Calculated properties

Crystal, Space group, Case, Functional, Remark, Result
MnRbIO6, "P312, #149", -, r²SCAN+U, -, density 4.28 g cm⁻³; ΔE vs. competing phases -31 meV per atom
ordered BeTe0.75Se0.25, "P-4m2, #115", -, r²SCAN, -, K0 63 GPa
MgBe2As2, P-3m1, -, r²SCAN, -, total magnetic moment per atom 0.00 Bohr magnetons per atom
Sc8Ni2BaO15, "Cmc2_1, #36", -, r²SCAN+U, -, density 4.53 g cm⁻³; ΔE vs. competing phases 13 meV per atom
Mn2La2RbO7, "I4/mmm, #139", -, r²SCAN, -, density 6.30 g cm⁻³; ΔE vs. competing phases 64 meV per atom; cohesive energy Ec 5.64 eV/atom; DOS at the Fermi level 0.08 per eV per atom
HoCsTe2, "R-3m, #166", -, r²SCAN+rVV10, -, density 5.99 g cm⁻³; ΔE vs. competing phases -82 meV per atom
Cd3Rb2O4, "Cm, #8", -, r²SCAN, -, G 18 GPa; E-modulus 48 GPa
ZnNaSb2, "Pmmn, #59", -, "Meep, on r²SCAN+rVV10", -, wire-grid polarizer extinction ratio at 193 nm 7.9 dB; transmission of the wire grid at 193 nm 26 %
ZnCrP2O7, P21/c, "temperature: 300, grain: 50", Boltzmann equation in r²SCAN+U, without scattering by spins, "directionally averaged κL at room temperature (BTE, r2SCAN+U) 2.29 W m⁻¹ K⁻¹; lattice thermal conductivity along the least conductive direction at room temperature (BTE, r2SCAN+U) 1.32 W m⁻¹ K⁻¹; ratio of maximum to minimum directional lattice thermal conductivity at room temperature from the Boltzmann transport equation with r2SCAN+U 2.31; mean phonon thermal conductivity κph at room temperature and 50 nm grain size calculated using r2SCAN with a Hubbard U correction 1.8 W m⁻¹ K⁻¹"
CaN6, "Fddd, #70", -, r²SCAN, -, "lattice thermal conductivity along the most conductive direction at room temperature (BTE, r2SCAN) 2.82 W m⁻¹ K⁻¹; fraction of bulk lattice thermal conductivity retained at a grain size of 50 nm at room temperature (r2SCAN) 83.9 %"
NaAs, "P2_1/c, #14", -, r²SCAN+rVV10, -, K0 30 GPa
Rb2PO3, "C2/m, #12", -, r²SCAN+rVV10, -, G 15 GPa; E-modulus 40 GPa
BiSc3Te2, R-3m, (01-12) surface, r²SCAN, -, surface energy γ 0.61 J m-2
Sc4O, "Cmce, #64", (110)-oriented surface, r²SCAN+rVV10, -, WF 3.44 eV
In3MgSc5, "P6_3/mcm, #193", -, r²SCAN, -, chroma √(a*² + b*²) 3; lightness in CIE L*a*b* colour space 75; color coordinate a* 3; b* (yellowness/blueness) 1; minimum plasma frequency over polarization directions 0.71 eV; intermediate-to-maximum principal plasma frequency ratio 0.60
Ti12Na2O25, "P1, #1", -, HSE, -, density 3.53 g cm⁻³; ΔE vs. competing phases 11 meV per atom